DFT results

compound; space group; functional; remark; result; experiment
(021) In2BaTe4 surface; #66; r²SCAN; may be polar; surface energy per unit area 0.34 J/m^2; -
ilmenite-type SnMnO3; #148; Boltzmann equation in the hybrid HSE06; -; "κC/(κP + κC) at 300 K (phonon BTE, HSE06) 3.94 %; average frequency-normalised phonon broadening at 300 K at the HSE06 level 2.1 %"; -
Pd5Ba7; #12; PBEsol with the coupling to phonons; -; γ 17.12 mJ/(mol K²); -
GaSm3O6; #36; r²SCAN; -; "hydrostatic piezoelectric coefficient dh 0.5 pC/N; lowest eigenvalue of the piezoelectric strain tensor d_3jk (field along polar axis 3) -0.94 pC/N; maximum shear piezoelectric coefficient 6.4 pC/N; maximum thickness-shear electromechanical coupling coefficient k² 1.6 %"; -
Sn6CsTe8; #71; r2SCAN+rVV10, with independent particles; -; "k (film, λ = 248 nm) 1.81; refractive index n of the film at 248 nm 1.21"; -
Al3Ta5B; #193; r²SCAN; -; formation energy from the elements -0.45 eV/atom; -
HgInAsSe; R3m; Boltzmann equation in r2SCAN; without scattering by electrons; "κph anisotropy ratio (max/min, 300 K, r2SCAN-BTE) 1.63; r2SCAN phonon thermal conductivity κph in the direction of poorest heat conduction at 300 K 1.17 W/mK; isotropic average of the lattice thermal conductivity tensor at 300 K (Boltzmann transport, r2SCAN meta-GGA) 1.66 W/mK"; -
orthorhombic ZnSb; Pbca; r²SCAN; -; "crystallographic density Dx 6.36 g/cm3; formation energy ΔEcp relative to the most competing phases 1 meV/atom; cohesive energy of the solid 2.08 eV/atom"; density = 6.383 g/cm³